Calculated properties

[PET-OMAD-S (machine-learned potential)] MgZn (Pm-3m): average volume per atom = 17 Å³ per atom
[GFN1-xTB (tight binding)] Si2GeSn (No. 160), +3% biaxial strain in the (10-10) plane: average volume per atom = 25 Å³ per atom